Formula, Symmetry, Method, Tuned percentage of short-range HF exchange [%], Wannier spread Ω of the orbital used for tuning [Å²]
K3Ag9Sb4S12, I-4, an optimally tuned hybrid (PBE-based), 24.9, 2.22
ordered Mg0.25Zn0.75Se, P-43m, an optimally tuned hybrid (PBE-based), 35.8, 2.74
stannite Cu2ZnSiTe4, I-42m, an optimally tuned hybrid (PBE-based), 30.6, 3.23
sulvanite-type Cu3VSe4, -, an optimally tuned hybrid (PBE-based), 21.1, 2.48
Hf2ZrGeO8, I-42m, an optimally tuned hybrid (PBE-based), 25.9, 1.14
CuZnScTe3, C2/m, an optimally tuned hybrid (PBE-based), 32.7, 3.28
Cu2ZnSiTe2S2, C2, an optimally tuned hybrid (PBE-based), 31.5, 3.13
MgZn2Se3, Cc, an optimally tuned hybrid (PBE-based), 40.9, 2.29